We ran RPBE on rescaled r²SCAN geometries on cleavage fracture on a (111) plane decorated with Ge_Rh substitutional defects in rhodium (No. 225) (4.0 Ge atoms/nm² (1 per 4 primitive surface cells), charge-neutral supercell, cleaved between atomic layers 2.19 Å apart) (remark: the same calculation in r2SCAN missed its lab check) and found that its change in the relaxed work of separation per Ge atom (its segregation energy from the crystal to the new surface, negative if it embrittles) is -0.74 eV and its relative change in the relaxed work of separation (from the pure crystal's) is -12.6 %. We ran PBEsol on cleavage fracture on a (110) plane decorated with Ge_Fe substitutional defects in iron (No. 229) (4.55 Ge atoms/nm² (1 per 4 primitive surface cells), charge-neutral supercell, cleaved between atomic layers 1.97 Å apart) (remark: this method missed its lab check) and found that its change in the relaxed work of separation per Ge atom (its segregation energy from the crystal to the new surface, negative if it embrittles) is -1.34 eV and its relative change in the relaxed work of separation (from the pure crystal's) is -16.6 %.